* Pb$_2$SiGeC$_4$ (P3m1, no. 156), (2+2) SL: HSE06@PBE computed band gap 1.0 eV
* VTaCN (Pmm2, no. 25), (2+2) SL: DFT-PBEsol density of states within about 0.4 eV of the Fermi level 0.580 states/eV per atom
* ZnBiHf (Pmmn, no. 59), (2+2) SL: DFT-r2SCAN density of states within about 0.4 eV of the Fermi level 0.459 states/eV per atom
* BiSnNi$_2$ (P$\bar{3}$m1, no. 164), (4+4) SL: DFT-r2SCAN density 10.23 g/cm³, mean distance to the nearest neighbour 2.598 Å, lattice constant a 4.020 Å, lattice constant c 20.66 Å, mean distance from Bi to its 6 nearest neighbours 2.679 Å, mean distance from Sn to its 6 nearest neighbours 2.633 Å
* GaAlTl$_2$Se$_2$Te$_2$ (R3m, no. 160), (1+1) SL: PBE+D3(BJ) volume 30 Å³ per atom
* NiNbZrHfSi$_4$ (P1, no. 1), (2+2) SL: PET-OMat-S (machine-learned potential) shear modulus (Hill average) 58.62 GPa, Young's modulus (Hill average) 155.0 GPa, Poisson's ratio (Hill average) 0.322, longitudinal speed of sound in a polycrystal 5.632 km/s, transverse speed of sound in a polycrystal 2.886 km/s, elastic Debye temperature 384.1 K
* GaIn$_3$Te$_2$S$_2$ (P3m1, no. 156): r²SCAN+D3(BJ) density 5.126 g/cm³, mean distance to the nearest neighbour 2.637 Å, lattice constant a 4.034 Å, lattice constant c 16.86 Å, mean distance from Te to its 3 nearest neighbours 2.717 Å
* GaIn$_2$AlN$_4$ (Pm, no. 6), (2+2) SL: DFT-r2SCAN computed band gap 1.1 eV
* ZrSSe, 2D sheet, two monolayers stacked with a 180° twist, sulfur above selenium: PBE+D3(BJ) (remark: doubtful) ionization potential 5.8 eV
* Sc2GaAlO6 (R3): DFT-PBE density 4.455 g/cm³, mean distance to the nearest neighbour 1.954 Å, lattice constant a 5.165 Å, lattice constant c 13.68 Å, mean distance from Sc to its 6 nearest neighbours 2.131 Å
* diindium tritelluride, 2D sheet, bilayer, parallel stacking, Te over In: r²SCAN+D3(BJ) density of states within about 0.2 eV of the Fermi level 0.435 states/eV per atom
* Al$_2$Mn$_2$SiGe (P4/nmm, no. 129), (2+2) SL: SevenNet-0 (machine-learned potential) elastic constant C44 8.47 GPa, Poisson's ratio (Hill average) 0.413
* rock-salt CsBr (Fm-3m): DFT-PBE (remark: doubtful) hole mass (harmonic mean over directions) 1.667 m_e
* WSeTe, 2D sheet, bilayer, parallel stacking, Se over Te: DFT-r2SCAN (remark: doubtful) ionization potential 4.0 eV
* MoWSe$_4$ (P$\bar{6}$m2, no. 187): r²SCAN+rVV10 formation energy -0.7 eV per atom
* Bi$_4$Mg$_4$SrBa (P$\bar{3}$m1, no. 164), (1+1) SL: rSCAN (remark: doubtful: it includes the strain energy of another functional's geometry) formation energy -0.8 eV per atom
* MoS2, sheet, two layers, parallel, S over S: MS2 ionization potential 5.9 eV
* Nb$_2$CN (P$\bar{6}$m2, no. 187), (4+4) SL: DFT-PBE density of states within about 0.4 eV of the Fermi level 0.487 states/eV per atom
* HgCdS$_2$ (Pca2$_1$, no. 29), (2+2) SL: DFT-r2SCAN mean distance from Hg to its 4 nearest neighbours 2.571 Å
* Sb$_2$SeTe$_2$, 2D sheet, two monolayers stacked with a 180° twist, selenium above tellurium: PBE+D3(BJ) lattice constant a 4.157 Å, mean distance to the nearest neighbour 2.947 Å, height between the outermost atoms 18.19 Å, spacing of the two layers' centres 10.91 Å
* BiSbTe$_3$, 2D sheet, two monolayers stacked with a 180° twist, tellurium above bismuth: PBE+D3(BJ) (remark: doubtful) electron affinity 4.4 eV
* PdNi (P4/nmm, no. 129), (2+2) SL: DFT-PBEsol formation energy 0.0 eV per atom
* PtPdAs$_4$ (C2, no. 5), (2+2) SL: DFT-PBEsol (remark: doubtful) static dielectric constant 30
* NiAgCu2 (P4/mmm): SevenNet-0 (machine-learned potential) elastic constant C44 52.31 GPa, highest zone-centre vibration of the computed cell 231.2 cm⁻¹
* PtSSe, 2D sheet, bilayer, 180° twist, Se on top of Se: DFT (LDA) (remark: doubtful) ionization potential 6.0 eV
* AlGaInAs$_2$Sb (Pmn2$_1$, no. 31), (2+2) SL: PET-OMat-S (machine-learned potential) shear modulus (Hill average) 29.23 GPa, Young's modulus (Hill average) 73.71 GPa
* Fe$_4$AlZr (Pmma, no. 51), (2+2) SL: EAM (force field) shear modulus (Hill average) 80.91 GPa, Young's modulus (Hill average) 210.0 GPa, Poisson's ratio (Hill average) 0.298, longitudinal speed of sound in a polycrystal 6.369 km/s, transverse speed of sound in a polycrystal 3.418 km/s, elastic Debye temperature 475.5 K
* NbN (I41md): DFT-PBE lattice constant a 2.910 Å, lattice constant c 10.33 Å, density 8.116 g/cm³, mean distance to the nearest neighbour 2.224 Å, mean distance from Nb to its 6 nearest neighbours 2.239 Å [lab value: NbN (phase not stated): density = 8 g/cm³]
* TaWN (P3m1), 3 + 3 superlattice: DFT (LDA) formation energy -0.7 eV per atom
* gallium(II) sulfide, 2D sheet, bilayer, parallel stacking, S over Ga: PBE+D3(BJ) lattice constant a 3.587 Å, mean distance to the nearest neighbour 2.342 Å, height between the outermost atoms 12.34 Å, spacing of the two layers' centres 7.702 Å
* Ga$_2$InScO$_6$ (R3, no. 146), (2+2) SL: DFT-PBEsol formation energy -2.3 eV per atom
* ZrSeTe, 2D sheet, bilayer, 0° twist, Te at the hollow site: PBE+D3(BJ) (remark: doubtful: the gap is so narrow that the bands may be crossed or inverted) computed smallest direct gap 0.428 eV